Computed values

Compound  System  Theory  Remark  Free energy rise between the two structures that determine the ωB97M-V barrier (25 °C) [kJ mol⁻¹]
the aqueous cleavage of the Si-O bond of Si(OH)3-OSi(OH)3 (a cluster model of SiO2) by NH3  3 further explicit waters, etchant at 1 mol/L, associative path  B3LYP-D4/C-PCM  this method missed its lab check  82.0